Formula  Symmetry  Case  Functional  Remark  Result
monoclinic HfO2  P21/c  N on the O site (N_{O}) (4-fold site), 12.5% N doping  optB88-vdW  -  net spin moment of the cell 1 μB; largest spin moment on one atom 0.583 μB
Mg8S7Se  P3m1  neutral Mg vacancy (site 7 of 8), 48-atom cell  PBE  -  net spin moment of the cell 1.925 μB; largest spin moment on one atom 0.278 μB
SnSi2CGe2  P3m1  Ga substituting for Sn (4-fold site), 1 in 6  PBE  doubtful  net spin moment of the cell 0.367 μB; largest spin moment on one atom 0.023 μB
InGaAl2N4  P-42m  Si substituting for N, 1 in 16  r2SCAN+D4  -  net spin moment of the cell 1 μB; largest spin moment on one atom 0.164 μB
TiSnS3Se  P3m1  neutral Se vacancy, 24-atom cell  LDA  doubtful: the moment doesn't fit the electron count, so bands are partly filled on this k-mesh  net spin moment of the cell 1.725 μB; largest spin moment on one atom 0.570 μB
Ga2In4P3Sb3  Pmm2  Si on the Sb site (Si_{Sb}) (site 1 of 3), site fraction 1/6  LDA  doubtful  net spin moment of the cell 0.000 μB; largest spin moment on one atom 0.000 μB
TiSi4C5  R3m  neutral vacant C site (Va_{C}) (site 4 of 5), 40-atom simulation cell  PBE  doubtful: the moment doesn't fit the electron count, so bands are partly filled on this k-mesh  net spin moment of the cell 1.125 μB; largest spin moment on one atom 0.188 μB
Al2MgS2Se2  R-3m  I on the Se site (I_{Se}), doped with 12.5% iodine, biaxially strained by -2.4% in the ordered crystal's own (0001) plane  PBE+D3(BJ)  doubtful: the moment doesn't fit the electron count, so bands are partly filled on this k-mesh  net spin moment of the cell 0.779 μB; largest spin moment on one atom 0.040 μB
zinc-blende CdTe  F-43m  neutral Cd-on-Te antisite, 32-atom cell  LDA  doubtful: the moment doesn't fit the electron count, so bands are partly filled on this k-mesh  net spin moment of the cell 0.591 μB; largest spin moment on one atom 0.168 μB
CdMg3H5F3  Amm2  neutral vacant H site (Va_{H}) (site 2 of 2), 24-atom simulation cell  PBEsol  -  net spin moment of the cell 1 μB; largest spin moment on one atom 0.033 μB
SnSi5C6  P3m1  neutral vacant Si site (Va_{Si}) (site 1 of 5), 48-atom simulation cell  PBEsol  -  net spin moment of the cell 0.025 μB; largest spin moment on one atom 0.003 μB
Mg2Cs2Br3I3  P-6m2  Ag on the Mg site (Ag_{Mg}), site fraction 1/6  r2SCAN  -  net spin moment of the cell 1 μB; largest spin moment on one atom 0.188 μB
Bi2Sb4Te9  -  neutral Sb vacancy (site 1 of 4) in a sheet, 30-atom cell  r2SCAN  doubtful  net spin moment of the cell 0.001 μB; largest spin moment on one atom 0.000 μB
Ga2In4P3As3  Cm  neutral P on the Ga site (P_{Ga}) (next to 1 As and 3 P), 36-atom simulation cell  r2SCAN+D4  -  net spin moment of the cell 0.000 μB; largest spin moment on one atom 0.000 μB
Sn3HfS8  P2/m  As on the S site (As_{S}) (site 2 of 4), 12.5% As doping  LDA (VWN)  doubtful  net spin moment of the cell 0.000 μB; largest spin moment on one atom 0.000 μB
zinc-blende GaP  F-43m  neutral P vacancy, 32-atom cell  PBE+D3(BJ)  doubtful  net spin moment of the cell 0.000 μB; largest spin moment on one atom 0.000 μB
cubic pyrochlore Nb2Ca2O7  -  Zr on the Nb site (Zr_{Nb}), site fraction 1/8  PBE  doubtful  net spin moment of the cell 0.000 μB; largest spin moment on one atom 0.000 μB
CdZnSSe  P3m1  neutral H interstitial, 36-atom cell  LDA  doubtful  net spin moment of the cell 0.289 μB; largest spin moment on one atom 0.090 μB
ordered CdS0.5Se0.5  P3m1  P on the Se site (P_{Se}), site fraction 1/9  HSE06  doubtful  net spin moment of the cell 1 μB
AlCsO2  Fd-3m  Zn on the Al site (Zn_{Al}), site fraction 1/8  PBE  -  net spin moment of the cell 1 μB; largest spin moment on one atom 0.132 μB
wurtzite InN  -  C on the N site (C_{N}), 12.5% C doping  PBE  doubtful  net spin moment of the cell 0.274 μB; largest spin moment on one atom 0.065 μB
GaAlCu2O4  P-3m1  Zn on the Cu site (Zn_{Cu}), site fraction 1/8  PBE  doubtful  net spin moment of the cell 0.500 μB; largest spin moment on one atom 0.043 μB
GaAlPAs  P3m1  Si substituting for Ga (next to 3 As and 1 P), 1 in 8  PBEsol  doubtful  net spin moment of the cell 0.175 μB; largest spin moment on one atom 0.012 μB
MoWSe3Te  P3m1  Fe on the Mo site (Fe_{Mo}) (next to 6 Se), site fraction 1/6  rev-vdW-DF2  -  net spin moment of the cell 1.922 μB; largest spin moment on one atom 1.333 μB
ordered Sn0.5Si0.5O2  P-421m  N on the O site (N_{O}) (4-fold site), 6.25% N doping  PBEsol  -  net spin moment of the cell 0.999 μB; largest spin moment on one atom 0.465 μB
AuBr  Fddd  S on the Br site (S_{Br}), 25% S-doped, under +2% (110) epitaxial strain  PBE+D3(BJ)  -  net spin moment of the cell 0.994 μB; largest spin moment on one atom 0.388 μB
LiVF3  R3c  Ti substituting for V, 25% Ti  r2SCAN  -  net spin moment of the cell 11 μB; largest spin moment on one atom 2.722 μB
KH2N  P21/m  neutral native N interstitial (N_{i}), 32-atom simulation cell  PBEsol  -  net spin moment of the cell 1 μB; largest spin moment on one atom 0.409 μB
ordered Hf0.75Zr0.25O2  Pmm2  Y on the Hf site (Y_{Hf}) (site 2 of 2), site fraction 1/6  PBEsol  doubtful  net spin moment of the cell 0.292 μB; largest spin moment on one atom 0.024 μB
2H-SiC  -  N on the C site (N_{C}), site fraction 1/24  r2SCAN  doubtful  net spin moment of the cell 0.397 μB; largest spin moment on one atom 0.004 μB
wurtzite AlAs  -  neutral H interstitial defect (H_{i}), 36-atom simulation cell  PBEsol  doubtful  net spin moment of the cell 0.228 μB; largest spin moment on one atom 0.012 μB
BaSrS2O6  Pm  Bi substituting for S (site 2 of 2), 25% Bi  RPBE  doubtful  net spin moment of the cell 0.331 μB; largest spin moment on one atom 0.039 μB